Simulation summary

crystal	system	theory	remark	direction-averaged optical permittivity
tetragonal (P42/nmc) HfO2	clamped to the polar phase's (001) plane at -2% biaxial strain, in its own lowest orientation	r2SCAN	not checked against measurements	4.74
silicon-doped tetragonal-phase ZrO<sub>2</sub> (P42/nmc), doping level 12.5% of cation sites	fully relaxed, single Zr<sub>28</sub>Si<sub>4</sub>O<sub>64</sub> SQS	r2SCAN	not checked against measurements; the tetragonal cell is distorted, and is tetragonal only on average	4.80
tetragonal (P42/nmc) ZrO<sub>2</sub> co-doped with Al on 6.25% and Y on 6.25% of the cation sites, with compensating vacancies on 3.12% of the O sites	fully relaxed, single Zr<sub>28</sub>Al<sub>2</sub>Y<sub>2</sub>O<sub>62</sub> SQS	PBEsol	not checked against measurements	5.36
polar orthorhombic (Pca21) HfO2 with La on 12.5% of the cation sites and Nb on 12.5% of the cation sites	stress-free, one quasi-random Hf24La4Nb4O64 cell	LDA	not checked against measurements	5.42
Sc,H-codoped polar orthorhombic HfO<sub>2</sub> (Pca2₁) with Sc on 3.12% of cation sites and H on 1.56% of anion sites	fully relaxed, single Hf<sub>31</sub>ScO<sub>63</sub>H SQS	r2SCAN	not checked against measurements	4.71
tetragonal (P42/nmc) HfO<sub>2</sub> co-doped with Al on 6.25% and Sc on 6.25% of the cation sites, with compensating vacancies on 3.12% of the O sites	fully relaxed, single Hf<sub>28</sub>Al<sub>2</sub>Sc<sub>2</sub>O<sub>62</sub> SQS	HSE06	not checked against measurements; the tetragonal cell is distorted, and is tetragonal only on average	4.29
cation-codoped polar orthorhombic ZrO<sub>2</sub> containing In (12.5% of cation sites) and Ta (12.5% of cation sites)	fully relaxed, single Zr<sub>24</sub>In<sub>4</sub>Ta<sub>4</sub>O<sub>64</sub> SQS	r2SCAN	not checked against measurements	5.04
tetragonal (P42/nmc) Hf<sub>0.5</sub>Zr<sub>0.5</sub>O<sub>2</sub>:Mn with Mn at a cation-site fraction of 6.25% and compensating V_O at an O-site fraction of 3.12%	fully relaxed, single Hf<sub>15</sub>Zr<sub>15</sub>Mn<sub>2</sub>O<sub>62</sub> SQS	r²SCAN+rVV10	not checked against measurements	4.89